First-principles data

[r2SCAN+rVV10] triclinic C13H20Br2N4Ni in No. 2: energy separation between the spin-up and spin-down valence band maxima = 0.34 eV, CBM offset between the two spin channels = 2.36 eV
[r2SCAN] tetragonal La2Rh3AuSb4 in No. 115: 5d orbital population per Au atom (occupied states) = 9.6, centre of gravity of the occupied Au 5d states with respect to the Fermi energy = -5.32 eV, 5s orbital population per Sb atom (occupied states) = 1.5, centre of gravity of the occupied Sb 5s states with respect to the Fermi energy = -10.18 eV, 5p orbital population per Sb atom (occupied states) = 3.3, centre of gravity of the occupied Sb 5p states with respect to the Fermi energy = -3.81 eV